Computed values

the gas-phase reaction CH3CH2SH + Si(O)(OSiH3)2 → Si(OH)(OSiH3)2(SCH2CH3), second reactant: a molecular model of a silanone, which is an Si=O; surface modeled: silica by ωB97X-D3(BJ) → H-S distance (broken bond, in the product) 3.15 Å, H-S Mayer bond order (broken bond, in the product) 0.00, H-O distance (new bond in the product) 0.96 Å, H-O Mayer bond order (new bond in the product) 0.92, Si-S distance (new bond in the product) 2.11 Å, Si-S Mayer bond order (new bond in the product) 1.17
entrance-channel complex of the gas-phase CH3CH2SH + Si(OH)(OSiH3)3 → H2O + Si(OSiH3)3(SCH2CH3) reaction, singlet; second reactant: a molecular model of a lone silanol; surface modeled: silica by ωB97X-D3(BJ) → H-S distance (bond that the reaction breaks) 1.34 Å, H-S Mayer bond order (bond that the reaction breaks) 0.97, Si-O distance (bond that the reaction breaks) 1.63 Å, Si-O Mayer bond order (bond that the reaction breaks) 1.33, H-O distance (bond that the reaction forms) 3.91 Å, H-O Mayer bond order (bond that the reaction forms) 0.00
transition state for CH3CH2SH + Si(NH2)(OSiH3)3 → NH3 + Si(OSiH3)3(SCH2CH3) in the gas phase, singlet path; second reactant: a molecular model of an amino group on oxide; surface modeled: silicon oxynitride by ωB97X-D3(BJ) → H-S distance (breaking bond) 2.04 Å, H-S Mayer bond order (breaking bond) 0.25, Si-N distance (breaking bond) 1.85 Å, Si-N Mayer bond order (breaking bond) 0.86, H-N distance (forming bond) 1.07 Å, H-N Mayer bond order (forming bond) 0.79